Pb2HfTiO6 in Pmm2 (-1% biaxial strain in the (001) plane) was studied in PET-MAD-S 1.6 (machine-learned potential), where its E<sub>strain</sub> equals 1.891 meV/atom and its mean biaxial stress (tension positive) equals -2.106 GPa.

Al<sub>7</sub>GaN<sub>4</sub>P<sub>4</sub> in Pm, No. 6 (shear strain of +4.5% between the [010] and [001] directions) was studied in PET-OMat-S+D3(BJ) (machine-learned potential), where its E<sub>strain</sub> equals 5.551 meV/atom and its shear stress component equals 2.631 GPa.

Within PBE, PtNi<sub>4</sub>Zn<sub>5</sub> in C2/m, No. 12 (uniaxial strain ∥ [100]: +3%, transverse dimensions constant) (remark: doubtful: it includes the strain energy of another functional's geometry) is found to have an E<sub>strain</sub> of -9.256 meV/atom.

Within PBE+D3(BJ), TiPtSe<sub>2</sub>Te<sub>2</sub> in P3m1, No. 156 (+1.5% biaxial strain in (0001), no Poisson relaxation) is found to have an E<sub>strain</sub> of 4.882 meV/atom and a mean biaxial stress (tension positive) of 2.234 GPa.

Within SevenNet-0 (machine-learned potential), Fe6GaSn in P4/mmm (+1.5% shear strain between [100] and [001]) is found to have an E<sub>strain</sub> of 0.768 meV/atom and a shear stress component of 1.256 GPa.

Within SevenNet-l3i5 (machine-learned potential), cassiterite (SnO<sub>2</sub>) (+2.4% biaxial strain parallel to (110)) is found to have an E<sub>strain</sub> of 19.09 meV/atom and a mean biaxial stress (tension positive) of 9.619 GPa.

Al<sub>3</sub>NPAs in P3m1, No. 156 (+2% biaxial strain parallel to (0001)) was studied in PBEsol, where its E<sub>strain</sub> equals 7.651 meV/atom and its mean biaxial stress (tension positive) equals 3.485 GPa.

Within PBE, an atomically thin sheet of ZrTe<sub>2</sub> (+3% in-plane biaxial strain) is found to have an E<sub>strain</sub> of 11.89 meV/atom and an average in-plane stress (tensile positive) of 1.463 N/m.

Within MACE-MPA-0 (machine-learned potential), chalcopyrite CuBS<sub>2</sub> (+1% biaxial strain parallel to (001)) is found to have an E<sub>strain</sub> of 1.204 meV/atom and a mean biaxial stress (tension positive) of 1.347 GPa.

Co<sub>2</sub>Au<sub>2</sub>In<sub>3</sub>Al<sub>3</sub> in Pm, No. 6 (-2.4% biaxial strain parallel to (001)) was studied in LDA, where its E<sub>strain</sub> equals 11.09 meV/atom and its mean biaxial stress (tension positive) equals -4.256 GPa.

Mn<sub>3</sub>Co<sub>3</sub>Sn<sub>2</sub> in P-4m2, No. 115 (-1.6% biaxial strain parallel to (001)) was studied in MACE-MPA-0 (machine-learned potential), where its E<sub>strain</sub> equals 4.130 meV/atom and its mean biaxial stress (tension positive) equals -3.075 GPa.

Within PBE+D3(BJ), chloromagnesite (MgCl<sub>2</sub>) (+3% biaxial strain in (0001), no Poisson relaxation) is found to have an E<sub>strain</sub> of 10.35 meV/atom and a mean biaxial stress (tension positive) of 2.391 GPa.